Calculated properties

Within B3LYP-D4/C-PCM, the first intermediate in the aqueous cleavage of the Ge-N bond of GeF3-NHGe(OH)3 (a cluster model of the oxidised surface of a nitride of Ge) by HCl (3 further explicit waters, etchant at 1 mol/L, its parts already together, associative path; at this point: adduct) is found to have a Ge-N bond distance (bond to the leaving group) of 1.843 Å, a Ge-Cl bond length (entering group) of 2.188 Å and an entering group–reaction centre–leaving group bond angle of 125 °.